Calculated properties

According to DD-r2SCANH with spin-orbit coupling, Mg4CsP3 (#123) has a calculated band gap of 2.50 eV.
At the GW (G0W0@HSE06) level, K3O(OH) (R3c) (start: HSE06) shows a calculated band gap of 4.48 eV.
According to r²SCAN, AlMgPS (#29) has a calculated band gap of 3.20 eV.
At the r2SCAN+rVV10 level, Bi2CaXeO4 (#123) shows a calculated band gap of 1.15 eV.
At the DD-r2SCANH level, Li2SiF6 (#162) shows a calculated band gap of 15.81 eV.
At the r2SCAN+rVV10 level, FeTiTe (F-43m) shows a calculated band gap of 1.29 eV.
At the PBE level, Al2Be2O5 (#15) shows a calculated band gap of 6.05 eV.
At the r²SCAN level, GaMn2ThGe (#107) shows a calculated band gap of 0.00 eV.
According to HSE06, LuCmO3 (#148) has a calculated band gap of 4.73 eV.
According to r2SCAN+D4, AuTe2Cl (#63) has a calculated band gap of 0.15 eV.
According to DD-r2SCANH with spin-orbit coupling, CsScSi2O5(OH)2 (P21) has a calculated band gap of 8.77 eV.
Experiment gives AlLi3N2 (cubic, Ia-3) a band gap of 4.4 eV. At the HSE06 level, AlLi3N2 (#72) shows a calculated band gap of 4.13 eV.